DFT results

## Mg2Cu4Si2S2SbTe5 (space group P1, #1), large pair separation
r²SCAN+D4+SOC results
remark: doubtful: it includes the strain energy of another functional's geometry
interaction energy of the pair (negative for attraction): -0.004 eV

## Zr2ZnPd8Ag (space group Cm), close pair
DFT-r2SCAN results
remark: doubtful: the result may have an error that comes from the set-up or the analysis
interaction energy of the pair (negative for attraction): -0.083 eV

## Fe25Ir2 (space group R3m, #160), large pair separation
DFT-HSE06 results
remark: doubtful: it includes the strain energy of another functional's geometry
interaction energy of the pair (negative for attraction): 1.581 eV

## NaGa5S9 (space group P1, #1), near configuration
DFT-HSE06 results
remark: doubtful: it includes the strain energy of another functional's geometry
interaction energy of the pair (negative for attraction): 0.612 eV

## LaMo11Ir4 (space group P1, #1), middle one of the dopant pairs
optB88-vdW results
remark: doubtful: it includes the strain energy of another functional's geometry
interaction energy of the pair (negative for attraction): -1.419 eV

## Sc8S4AsSe7 (space group C2, #5), large pair separation
SevenNet-l3i5 (machine-learned potential) results
remark: doubtful: the cell, or its vacuum, may be too small for this result
interaction energy of the pair (negative for attraction): 0.006 eV

## Ca4Y7PbO16 (space group Cm), close pair
r²SCAN+rVV10 results
interaction energy of the pair (negative for attraction): -0.738 eV

## Ge7SbSi16 (space group C2/m, #12), near configuration
MS-PBEl results
remark: doubtful: it includes the strain energy of another functional's geometry
interaction energy of the pair (negative for attraction): 0.101 eV

## Mo15Si2Sb10 (space group Cm, #8), near configuration
PET-OMat-S (machine-learned potential) results
interaction energy of the pair (negative for attraction): -0.052 eV

## NiSb7Te6 (space group C2/m, #12), near configuration
SevenNet-l3i5+D3(BJ) (machine-learned potential) results
remark: doubtful
interaction energy of the pair (negative for attraction): 0.275 eV

## IrPt5Pd4Si5 (space group C2), middle pair
DFT-HSE06 results
remark: doubtful: it includes the strain energy of another functional's geometry
interaction energy of the pair (negative for attraction): -0.007 eV

## Na10Pd5S9O (space group P1, #1), large pair separation
HSE12 results
remark: doubtful: it includes the strain energy of another functional's geometry
interaction energy of the pair (negative for attraction): -0.083 eV

## Cu2As2ClF9 (space group P1, #1), middle one of the dopant pairs
r²SCAN+D3(BJ) results
remark: not the ground state; doubtful: the reference from which the result counts may be unsound
interaction energy of the pair (negative for attraction): -0.274 eV

## Y4Nb2Ir8GaSi5 (space group Cmm2, #35), large pair separation
DFT-HSE06 results
remark: doubtful: it includes the strain energy of another functional's geometry
interaction energy of the pair (negative for attraction): 0.067 eV

## Cs6Na2Pb7Sb (space group P1, #1), large pair separation
r²SCAN+rVV10 results
remark: doubtful
interaction energy of the pair (negative for attraction): 0.106 eV

## Ta6VMo5C2N6 (space group Cm, #8), large pair separation
r²SCAN+D3(BJ)-ATM results
remark: doubtful: the reference from which the result counts may be unsound
interaction energy of the pair (negative for attraction): 0.046 eV

## Mg9CdAu6 (space group P-31m, #162), large pair separation
DFT-HSE06 results
remark: doubtful: it includes the strain energy of another functional's geometry
interaction energy of the pair (negative for attraction): -0.016 eV

## NbAl8 (space group C2/m, #12), middle one of the dopant pairs
LAK results
remark: doubtful: it includes the strain energy of another functional's geometry
interaction energy of the pair (negative for attraction): -0.007 eV

## TaPd11Sn4 (space group Amm2), close pair
DFT-r2SCAN results
interaction energy of the pair (negative for attraction): -0.256 eV

## Sc6WSi7 (space group C2), middle pair
DFT-PBEsol results
interaction energy of the pair (negative for attraction): 0.055 eV

## Ti5NbNi6Ag3 (space group Cm), far pair
DFT-HSE06 results
remark: doubtful: it includes the strain energy of another functional's geometry
interaction energy of the pair (negative for attraction): -0.007 eV

## Zn8AgSe9 (space group R3m, #160), large pair separation
rMS-RPBEl results
remark: doubtful: it includes the strain energy of another functional's geometry
interaction energy of the pair (negative for attraction): -0.104 eV

## WSi5C5N (space group P1), close pair
HISS results
remark: doubtful: it includes the strain energy of another functional's geometry
interaction energy of the pair (negative for attraction): 0.070 eV

## Cd6Hg12Zn3Te19I2 (space group P1, #1), large pair separation
DFT-r2SCAN results
remark: doubtful: the reference from which the result counts may be unsound
interaction energy of the pair (negative for attraction): 0.049 eV

## Ga6Al15Si2P19 (space group Cm, #8), near configuration
DFT-HSE06 results
remark: doubtful: it includes the strain energy of another functional's geometry
interaction energy of the pair (negative for attraction): -0.817 eV

## Al25Te2P27 (space group Cm, #8), near configuration
SevenNet-l3i5 (machine-learned potential) results
interaction energy of the pair (negative for attraction): 0.093 eV

## Na4Ca2Ge2ICl11 (space group P1, #1), large pair separation
DFT-PBEsol results
interaction energy of the pair (negative for attraction): 0.136 eV

## Ca5LaAg4Ga2 (space group Cmmm, #65), near configuration
DFT-r2SCAN results
remark: doubtful
interaction energy of the pair (negative for attraction): 0.020 eV

## CdAg5Al10 (space group Cm, #8), large pair separation
DFT-PBEsol results
remark: doubtful: the cells may differ in a second way, such as a distortion that only some of them made, so their differences needn't come from the stated change
interaction energy of the pair (negative for attraction): -0.138 eV

## Ru4Al7Sb (space group P-1, #2), large pair separation
CHGNet 0.3.0 (machine-learned potential) results
remark: doubtful: the cells may differ in a second way, such as a distortion that only some of them made, so their differences needn't come from the stated change
interaction energy of the pair (negative for attraction): -0.030 eV

## Ta8CuN9 (space group R3m, #160), middle one of the dopant pairs
HISS results
remark: doubtful: it includes the strain energy of another functional's geometry
interaction energy of the pair (negative for attraction): 0.426 eV

## Sn2Pb19S15Se6 (space group Cm, #8), large pair separation
optB86b-vdW results
remark: doubtful: it includes the strain energy of another functional's geometry
interaction energy of the pair (negative for attraction): -0.008 eV